First-principles data

| compound | symmetry | theory | remark | result |
|---|---|---|---|---|
| CaLa2In | P4/mmm | r²SCAN | - | nearest-neighbour bond length d(Ca–La) 3.60 Å; nearest-neighbour bond length d(La–In) 3.60 Å |
| ErAgPb | P-62m | r²SCAN | metallic, and in good metals electrons carry most of the heat | bulk modulus divided by modulus of rigidity 2.13; longitudinal elastic wave velocity (v_l) 3.33 km/s; transverse sound velocity 1.79 km/s; average sound velocity 2.00 km/s; Debye temperature 206 K; minimum phonon thermal conductivity 0.46 W m⁻¹ K⁻¹ |
| SrPd6As2 | P4/mmm | r²SCAN | - | reflectance at 450 nm 56 %; reflectance at 550 nm 55 %; reflectance at 633 nm 57 %; reflectance at 650 nm 59 % |
| BaAsSe2F | P-1 | r2SCAN+rVV10 | - | occupation n_5p per Ba atom 6.0; normalized first moment of the occupied Ba 5p projected density of states about the VBM -11.53 eV; occupation n_4s per As atom 1.8; normalized first moment of the occupied As 4s projected density of states about the VBM -10.25 eV; occupation n_4p per As atom 2.5; normalized first moment of the occupied As 4p projected density of states about the VBM -3.12 eV |